Calculated properties

| Compound | System | Functional | Remark | Vertical trap level above E_V of Si0.75Ge0.25, charge state 0 → -1 [eV] | E_relax after vertical transition (0 → -1) [eV] | Vertical trap level above E_V of Si0.75Ge0.25, charge state -1 → 0 [eV] | E_relax after vertical transition (-1 → 0) [eV] | ΔQ between the relaxed geometries of charge states 0 and -1 [amu^½ Å] |
|---|---|---|---|---|---|---|---|---|
| a Si vacancy near the interface of SiO2 on Si0.75Ge0.25(110) strained to Si | 8.5 Å into the Si0.75Ge0.25 from interface 2, at a site bonded to 1 Ge + 3 Si | HSE | one site in one model; a nearby site is lower; a lower state of another sort isn't counted; this method missed its lab check | 0.75 | 0.23 | 0.31 | 0.21 | 4.2 |